With transition-state theory on rev-vdW-DF2//r²SCAN+rVV10, we obtain for the reaction Cl* + Hf(OtBu)4 → OtBu* + HfCl(OtBu)3 (Hf(OtBu)4 = tetrakis(tert-butoxo)hafnium) on chlorinated monoclinic HfO2(-111) surface with 2.3 terminal and 6.9 bridging Cl atoms per nm² (supercell area 1.31 nm², p_gas = 10 Pa) (remark: this method missed its lab check on sticking probabilities; a higher saddle may lie on the way; crowded by its periodic images; includes the strain of a crowded layer) an Arrhenius activation energy of the surface reaction starting from the adsorbed state at 250 °C of 2.24 eV, a log10 of the rate constant from the adsorbed state in s⁻¹ at 250 °C of -12.9, a common logarithm of the rate coefficient for the reverse process (per second) at 250 °C of -12.6 and a decadic logarithm of the reaction probability per incident molecule at 250 °C of -24.7.